Calculated properties

Nb4GaAl (space group P4/mcc) was studied in r²SCAN, where its g(EF) equals 0.59 per eV per atom.
Rh5HfGe (space group P4/mmm) was studied in r²SCAN, where its g(EF) equals 0.72 per eV per atom.
Zn3Pd5La2 (space group Ibam) was studied in r²SCAN, where its g(EF) equals 0.48 per eV per atom.
Within r2SCAN+rVV10, YbHo2Se4 (space group Pnma) is found to have a g(EF) of 0.36 per eV per atom.
Ti3Nb2Sn (space group Cmmm) was studied in r²SCAN, where its g(EF) equals 1.06 per eV per atom.
Fe12Dy2P7 (space group Pm) was studied in r²SCAN, where its g(EF) equals 0.48 per eV per atom.
Within r²SCAN, Nb2Lu2O7 (space group Fd-3m) is found to have a g(EF) of 0.035 per eV per atom.
Within r2SCAN+rVV10, RuLa6Sb2 (space group P-62m) is found to have a g(EF) of 0.78 per eV per atom.
Within r²SCAN, Ni3Al15Ge4 (space group Im-3m) is found to have a g(EF) of 0.22 per eV per atom.
Within r²SCAN, Y3Mg3Cu2Au (space group P-62m) is found to have a g(EF) of 0.80 per eV per atom.
In2Ni3Te2 (space group R-3m) was studied in r²SCAN, where its g(EF) equals 0.49 per eV per atom.
Within r²SCAN, La3Pt4Si2 (space group C2/m) is found to have a g(EF) of 0.53 per eV per atom.